Simulation summary

diamond cubic Si in Fd-3m, Hf interstitial (Hf_i), charge +1, spin 3/2, about Td symmetry, nucleus: Hf with 10 Si at 2.51 to 2.80 Å, part of the defect and with the most spin
functional: HSE06
net spin within the atom's Voronoi cell: 0.813 electrons
net s-electron spin within the atom's projector augmented-wave sphere: 0.004 electrons
atomic p spin population ρ_p (PAW sphere): 0.006 electrons
d-projected spin magnetization within the atom's PAW sphere: 0.605 electrons

4H-SiC in P63mc, Ti on Si's site next to a vacancy of C, 4H polytype, charge -1, spin 1/2, on the hexagonal site of C and the quasi-cubic site of Si, about Cs symmetry, nucleus: Si with 3 C at 1.90 to 1.91 Å and 1 Ti at 2.63 Å, 2.63 Å from the atom with the most spin
functional: r2SCAN on HSE06 geometries
net spin within the atom's Voronoi cell: 0.014 electrons

baddeleyite-type HfO2, substitutional La impurity at the Hf site (La_Hf), charge +1, spin 1, about C1 symmetry, nucleus: Hf with 7 O at 2.04 to 2.18 Å, 2.04 Å from the atom with the most spin
functional: HSE06
remark: a lower, rearranged state exists
net spin within the atom's Voronoi cell: -0.024 electrons
net s-electron spin within the atom's projector augmented-wave sphere: -0.001 electrons
atomic p spin population ρ_p (PAW sphere): -0.001 electrons
d-projected spin magnetization within the atom's PAW sphere: -0.025 electrons